We ran r2SCAN on YV6S8 in P2/m, #10 and found that its lead of parallel spins over the best other order is -151 meV per magnetic atom.
When Sm2MnScO6 in P-1, #2 is calculated with r²SCAN+U (remark: 4f moments left out), the lead of parallel spins over the best other order is -2 meV per magnetic atom.